Simulation summary

Crystal, Case, Theory, Remark, Result
"HfO2 + 12.5 at.% Y (cation basis), orthorhombic Pbca, antipolar, with 3.12% of O sites empty to balance the dopant charge", "no applied stress, one SQS realization with cell contents Hf28Y4O62", HSE06 on r2SCAN+rVV10 geometries, not checked against measurements, relative energy (polar Pca2_1 phase = 0) -1.5 meV per formula unit
"wurtzite GaN alloyed with Li and Ti at 4.17% and 8.33% of the cation sites, respectively", "no applied stress, one SQS realization with cell contents Ga42Ti4Li2N48", HSE06 hybrid DFT, not checked against measurements, static dielectric constant perpendicular to c at fixed strain 10.04; clamped static relative permittivity along the c axis 11.32
"freestanding (111)-oriented ZrO2 thin film 4 cation layers thick, cut from the ferroelectric orthorhombic Pca2_1 phase", "polar axis ∥ c, H2O adsorbed on both sides (4 per side per 46 Å² cell), the positive side losing 1 H⁺ per cell to the negative side", r2SCAN+rVV10, not checked against measurements, average cation Bader charge in cation layer 1 (counted from the positive polar surface) 2.68 e; average cation Bader charge in cation layer 2 (counted from the positive polar surface) 2.68 e; average cation Bader charge in cation layer 3 (counted from the positive polar surface) 2.68 e; average cation Bader charge in cation layer 4 (counted from the positive polar surface) 2.68 e
gaseous ZrMeCl⁻, "doublet, anion of: chloro(methyl)zirconium", PBE0-D3(BJ)//ωB97X-D3(BJ), -, electronic energy difference E(quartet) − E(doublet) 0.13 eV
elementary step CH2CCH2* + * → CH2CCH* + H* on Ir(211), -, r2SCAN+rVV10//rev-vdW-DF2, the same calculation in rev-vdW-DF2 missed its lab check, "forward activation barrier from the adsorbed reactant 0.41 eV; transition-state level on the energy profile, with the gas-phase reactant as zero -2.94 eV"
"Si3N4 (amorphous, 4.3 NH2 + 4.3 NH per nm²)", "C atom (in C4F5; bonded to 2 C and F; C-C 1.33 to 1.43 Å, C-F 1.37 Å) of reacted hexafluorobutadiene (split into C4F5 (on N) and F (on Si)), coverage = 0.86/nm2", r2SCAN ΔSCF on r2SCAN+rVV10 geometries, "not checked against measurements; one small patch, and a learned potential made the glass; the surface is metastable, as it has a lower form; other products may be lower; less sure, as electrons probably drifted into a level that the hole pulls down", core-level C 1s binding-energy shift (relative to C bonded to 2 C and F in gaseous C4F6) -2.69 eV; final-state (screening) part of the C 1s shift (relative to C bonded to 2 C and F in gaseous C4F6) -1.24 eV
encounter complex in the gas-phase protolytic reaction of Ga(C2H5)3 with N2H4 yielding Ga(NH2NH)(C2H5)2 and C2H6, 2S+1 = 1, ωB97X-D3(BJ), -, Ga-C internuclear distance for the bond broken in going from reactants to products 2.00 Å; Ga–C Mayer BO (bond cleaved in the reaction) 0.98; H-N internuclear distance for the bond broken in going from reactants to products 1.01 Å; H–N Mayer BO (bond cleaved in the reaction) 0.99; separation of the gallium and nitrogen atoms between which the reaction forms a bond 2.18 Å; Ga-N Mayer bond order (bond formed by the reaction) 0.39
O vacancy near the amorphous HfO2/amorphous Al2O3 interface, "layer: amorphous Al2O3, distance from interface 2: 1.9 Å, bonded atoms: 3 Al + 1 Hf, Fermi level: VBM of a-HfO2, reference: O2 molecules", HSE06 hybrid DFT, one site in one model; a nearby site is lower; a lower state of another sort isn't counted; not converged with the cell's size; a lower structure may be missing; not checked against measurements, E^f (q = +2) -1.45 eV